Computed values

compound & symmetry & case & theory & result \\
\hline
Al1 Co7 Si8 & P1 & short dopant–dopant distance & PET-OMat-S (machine-learned potential) & interaction energy of the pair (negative for attraction) 0.285 eV \\
C1 Hf2 Mg1 & P6$_3$/mmc & - & SOGGA & density of states within about 0.4 eV of the Fermi level 0.635 states/eV per atom \\